According to DFT (r2SCAN), CrPt6Au in P4/mmm (spins alternating (100) planes) (remark: doubtful) has an energy relative to the FM-initialized state of -52.55 meV per Cr atom. According to DFT (r2SCAN), CuVF6 in R-3 has a formation energy per atom of -2.62 eV per atom. According to EAM (force field), Ni4Au5 in I4/mmm has an arithmetic mean of the Voigt and Reuss shear moduli of 34.23 GPa, a modulus of elasticity (Hill average) of 95.20 GPa, an elastic stiffness constant C11 of 201.4 GPa, an elastic stiffness constant C12 of 104.8 GPa, an elastic stiffness constant C13 of 134.7 GPa and an elastic stiffness constant C33 of 155.7 GPa. According to HLE16, LiCuZnHfS4 in P222 (-2% uniaxial strain parallel to [010]) has an electron band mass of 0.75 m₀. At the MACE-MPA-0 (machine-learned potential) level, Ba2NiAl in R3m shows a cell volume per atom of 39.3 A^3/atom. At the DFT (r2SCAN) level, CuNi2In2 in P-3m1 shows a cell volume per atom of 15.8 A^3/atom. At the BEEF-vdW level, RuGeO4 in Cmmm (remark: doubtful: the average over energy may be far from the value at the Fermi level itself, and can even change the other way) shows a density of states within about 0.2 eV of the Fermi energy of 0.587 states/eV per atom. At the DFT (r2SCAN) level, TiRh4Zn2Ge in P4/mmm (P4/mmm order with 67% unlike pairs) shows a density of states within about 0.4 eV of the Fermi energy of 0.375 states/eV per atom and an E_rel (reference: P4/mmm ordering, 100% unlike pairs) of 20.58 meV atom⁻¹. According to PET-OMat-S (machine-learned potential), Sc2MnCuC in P4/mmm (remark: not the ground state) has a formation energy per atom of -0.32 eV per atom. According to DFT (LDA), NbMoB2 in Amm2 (remark: doubtful: it includes the strain energy of another functional's geometry) has a formation energy per atom of -0.70 eV per atom. At the hybrid DFT (HSE06) level, PbSn2Mg2Te5 in I4mm (+1% uniaxial strain parallel to [110]) shows a calculated minimum vertical band gap of 0.897 eV, a strain energy of 0.971 meV atom⁻¹ and a uniaxial stress (tension positive) of 1.013 GPa. According to PET-OMAD-S (machine-learned potential), Pb2Zn2SSe3 in R3m (remark: without LO-TO splitting) has an ω_max(Γ) of 244 cm⁻¹. At the MS-PBEl level, Sr6Pt2Au in P-31m (-2.4% biaxial strain in the (0001) plane) (remark: doubtful: the k-mesh, or the interpolation on it, may be too coarse) shows a density of states within about 0.2 eV of the Fermi energy of 0.513 states/eV per atom. At the DFT (r2SCAN) level, Mg4CdHgTe6 in P1 shows a calculated electronic band gap of 1.92 eV. At the DFT (r2SCAN) level, Cs3RbLi2BiAs in P3m1 shows a formation energy per atom of -0.48 eV per atom. According to PET-OMAD-S (machine-learned potential), Pb2SnSiP4 in I-4 (remark: without LO-TO splitting) has an ω_max(Γ) of 463 cm⁻¹.